Calculated properties

1. TaNbC2 (P-6m2), (11-20) surface, 7.3 Å film: r²SCAN (remark: doubtful: it includes the strain energy of another functional's geometry) specific surface energy 2.48 J/m²
2. ordered W₀.₅Mo₀.₅Ge₀.₅Si₁.₅ (Amm2), (010)-oriented surface, 4.6 Å thin film: PBE (remark: doubtful: it includes the strain energy of another functional's geometry) specific surface energy 2.02 J/m²
3. PdNiGeSi (Pmm2), (110)-oriented surface, 9.3 Å thin film: r²SCAN (remark: doubtful: it includes the strain energy of another functional's geometry) specific surface energy 0.75 J/m²
4. δ-hafnium nitride, (001)-oriented surface, 6.8 Å thin film: r²SCAN specific surface energy 1.62 J/m²
5. hexagonal tungsten(VI) oxide (P6/mmm), (112̄0)-oriented surface, 8.6 Å thin film: PBE (remark: doubtful: it includes the strain energy of another functional's geometry) specific surface energy 1.31 J/m²
6. alpha-cristobalite silica (P4₁2₁2), (001)-oriented surface, 8.5 Å thin film: PET-MAD-S 1.6 (machine-learned potential) specific surface energy 2.18 J/m²; vs experiment: SiO2 (phase not stated): mean surface energy 0.3 J/m²
7. ScNbSi₂ (Pmc2₁), (010)-oriented surface, 10.4 Å thin film: MACE-MPA-0 (machine-learned potential) specific surface energy 1.89 J/m²
8. pilsenite (Bi₄Te₃), (112̄0)-oriented surface, 6.7 Å thin film: PBE+D3(BJ) (remark: doubtful: it includes the strain energy of another functional's geometry) specific surface energy 0.60 J/m²
9. CoCu (P6̄m2), (112̄0)-oriented surface, 5.0 Å thin film: PBE specific surface energy 1.91 J/m²
10. Cu3Au-type ScIr₃, (111)-oriented surface, 11.2 Å thin film: PET-MAD-S 1.6 (machine-learned potential) specific surface energy 2.26 J/m²
11. HfZr3 (P63/mmc), (0001) surface, 10.2 Å film: PBEsol specific surface energy 1.82 J/m²
12. Ti4C3N (R-3m), (11-20) surface, 6.1 Å film: r²SCAN (remark: doubtful: it includes the strain energy of another functional's geometry) specific surface energy 3.58 J/m²
13. distrontium cuprate (Sr₂CuO₃) (Immm), (001)-oriented surface, 12.5 Å thin film: PBEsol specific surface energy 0.65 J/m²
14. copper gallium oxide (CuGaO₂) (Pna2₁), (100)-oriented surface, 8.0 Å thin film: BLYP (remark: doubtful: it includes the strain energy of another functional's geometry) specific surface energy 0.67 J/m²
15. α-lithium gallate, (112̄0)-oriented surface, 5.8 Å thin film: SevenNet-0 (machine-learned potential) specific surface energy 1.30 J/m²
16. MnFe₂Ni₃ (Pmmm), (110)-oriented surface, 4.0 Å thin film: PET-OMat-S (machine-learned potential) specific surface energy 1.98 J/m²